Computed values

compound, method, remark, result
Mg(0001) on Ta-terminated Ta2B(001), r2SCAN+rVV10, -, work of separation 2.64 J/m²; work of adhesion (at most twice the metal's surface energy) 1.33 J/m²; contact angle 0 degrees; spacing 2.54 Å
cubic SrMg(110)/tetragonal InGaAs2(100) [zincblende (110)], r2SCAN+rVV10, this method failed a lab check: work of separation, work of separation 1.80 J/m²
cubic TiW(100) [bcc (100)]/orthorhombic Sr2Ge(100), r2SCAN+rVV10, this method failed a lab check: work of separation, work of separation 1.96 J/m²
fcc Pb(100)/scheelite-type HfGeO4(001), r2SCAN+rVV10, this method failed a lab check: work of separation, work of separation 0.36 J/m²
Pm-3m HoHg(111) on R-3m Bi(0001), r2SCAN+rVV10, -, work of separation 1.79 J/m²; shortest distance across 3.06 Å; contact potential -1.27 eV
Pnma SrZrO3(001) on F-43m ZnSe(110), r2SCAN+rVV10, -, work of separation 1.05 J/m²; shortest distance across 1.95 Å; interface dipole -1.16 eV
cubic V3Ge(100)/rock-salt TbTe(100), r2SCAN+rVV10, -, work of separation 1.78 J/m²; shortest distance across 2.76 Å; contact potential 1.05 eV
tetragonal HfO2(001)/triclinic Ca2V2O7(101), r2SCAN+rVV10, -, work of separation 0.82 J/m²; shortest distance across 1.86 Å; interface dipole 1.68 eV
Ga(010) on Si-terminated Ti3SiC2(0001), r2SCAN+rVV10, -, work of separation 2.23 J/m²; work of adhesion (at most twice the metal's surface energy) 2.23 J/m²; contact angle 47 degrees; spacing 2.23 Å
Fd-3m ScNi2(111) on P-6m2 TaN(11-20), r2SCAN+rVV10, -, work of separation 3.89 J/m²; shortest distance across 1.93 Å; contact potential 0.01 eV
hexagonal Ru(10-11)/tetragonal BaCu2O2(112), r2SCAN+rVV10, this method failed a lab check: work of separation, work of separation 2.33 J/m²
Pd(001) on HfO2(210) (polar orthorhombic hafnia structure), r2SCAN+rVV10, this method failed a lab check: a work of adhesion's change between two substrates, work of separation 1.49 J/m²; work of adhesion (at most twice the metal's surface energy) 1.49 J/m²; contact angle 107 degrees